r2SCAN gives a boron atom occupying a silicon lattice site (B_{Si}) in α-quartz silica (net spin 2 μB at charge +1 and 1 μB at charge 0, in a metastable form at charge +1) (remark: the same atoms are lower as another defect; one charge would lose its carrier to a band; from an extrapolated curve; such values missed their lab check) an E_rel (q = +1, from the q = 0 geometry) of 0.93 eV.

DD-r2SCAN predicts that Na on Hf's site in monoclinic HfO2 (space group P21/c) (net spin 1 μB at charge 0 and 0 μB at charge -1, in a metastable form at charge 0) (remark: from an extrapolated curve; such values missed their lab check) has an E_rel (q = 0, from the q = -1 geometry) of 1.43 eV and a Huang–Rhys factor for lattice relaxation after the charge-state change -1 → 0, evaluated in charge state 0 of 42.

DD-r2SCAN gives Se on N's site in β-Si3N4 (space group P63/m) (on the N site with 3 Si neighbours at a mean 1.74 Å, net spin 1 μB at charge -2 and 0 μB at charge -3) (remark: it has rearranged away from the named sites; one charge is never the lowest (negative U); such values missed their lab check) an E_rel (q = -2, from the q = -3 geometry) of 1.51 eV and an E_rel (q = -3, from the q = -2 geometry) of 1.10 eV.

HISS gives interstitial Au in diamond cubic Si (space group Fd-3m) (net spin 0 μB at charge +1 and 1 μB at charge 0) (remark: one charge is never the lowest (negative U); from an extrapolated curve; such values missed their lab check) an E_rel (q = 0, from the q = +1 geometry) of 0.16 eV.

r2SCAN predicts that a fluorine atom occupying a carbon lattice site (F_{C}) in 4H-silicon carbide (on the hexagonal site of C, net spin 1 μB at charge 0 and 0 μB at charge -1, in a metastable form at charge 0) (remark: such values missed their lab check) has an E_rel (q = 0, from the q = -1 geometry) of 0.49 eV, a Huang–Rhys factor for lattice relaxation after the charge-state change -1 → 0, evaluated in charge state 0 of 8.7, an effective phonon frequency ħΩ for charge state 0 in the 0/-1 configuration coordinate diagram of 51 meV, an E_rel (q = -1, from the q = 0 geometry) of 0.36 eV, a Huang–Rhys factor for lattice relaxation after the charge-state change 0 → -1, evaluated in charge state -1 of 5.9 and an effective phonon frequency ħΩ for charge state -1 in the 0/-1 configuration coordinate diagram of 52 meV.